Simulation summary

DD-PBE0 on HSE06 geometries run on InGaZnO4 [P2/m], defect pair of Li at the Zn position and N at the O position, Ga and Zn ordered in rows, charge +3, spin 1/2, on the O site with 2 Ga and 2 Zn at a mean 1.99 Å, about C1 symmetry, nucleus: Ga with 5 O at 1.84 to 2.11 Å, 2.67 Å from the atom with the most spin (remark: the isotropic part lacks core polarization) finished: isotropic ⁶⁹Ga hyperfine coupling a = 54.7 MHz, axial ⁶⁹Ga hyperfine coupling b (A∥ = a + 2b) = 3.61 MHz
PBEsol on HSE06 geometries run on β-Ga2O3 [C2/m], defect pair of N at the O position and a Ga vacancy defect, charge +3, spin 1/2, on the Ga site with 4 O at a mean 1.84 Å and the O site with 3 Ga at a mean 1.91 Å, about Cs symmetry, nucleus: Ga with 5 O at 1.89 to 2.05 Å, 3.52 Å from the atom with the most spin, mean of 2 alike (remark: the isotropic part lacks core polarization) finished: isotropic ⁶⁹Ga hyperfine coupling a = 35.2 MHz, axial ⁶⁹Ga hyperfine coupling b (A∥ = a + 2b) = 1.89 MHz
DD-PBE0 on HSE06 geometries run on wurtzite GaN [P63mc], Li on Ga's site, charge +1, spin 3/2, about Cs symmetry, nucleus: Ga with 4 N at 1.93 to 1.95 Å, 1.95 Å from the atom with the most spin, mean of 2 alike (remark: a lower, rearranged state exists; the ground state is unsure; the isotropic part lacks core polarization) finished: isotropic ⁶⁹Ga hyperfine coupling a = -37.8 MHz, axial ⁶⁹Ga hyperfine coupling b (A∥ = a + 2b) = 1.20 MHz